hybrid DFT (HSE06) gives Pd in an interstitial position in rhombohedral Bi2Se3 a nearest-neighbor Pd-Se distance (charge state +3) of 2.55 Å, a nearest-neighbor Pd-Se distance (charge state +2) of 2.68 Å, a nearest-neighbor Pd-Se distance (charge state +1) of 2.68 Å and a nearest-neighbor Pd-Se distance (charge state 0) of 2.55 Å.